Simulation summary

fcc Al(111) with an O coverage of 16.3 atoms/nm², randomly deposited and annealed, averaged over 2 independent structures, in-plane cell area 111 Å²
functional: PBEsol + Boltzmann transport
remark: the same calculation in r2SCAN missed its lab check
complement of the specularity parameter, 1 - p (0 for specular scattering): 0.831
resistivity increase due to surface scattering times film thickness, per surface, for thick films: 7.42 μΩ cm nm

P21/m AuAl(010) with 8.1 O atoms per nm², deposited at random and annealed, mean of 2 samples, 160 Å² surface cell, cell with β = 92°
functional: PBEsol + Boltzmann transport
remark: the same calculation in r2SCAN missed its lab check on pure metals; a wider cell would probably scatter more
complement of the specularity parameter, 1 - p (0 for specular scattering): 0.700
Δρ·d per surface, thick-film limit, averaged over current directions: 14.05 μΩ cm nm
dρ/d(1/t) per surface in the thick-film limit, J ∥ [100]: 18.16 μΩ cm nm
added resistivity times thickness per surface of a thick film (current perpendicular to [100]): 9.94 μΩ cm nm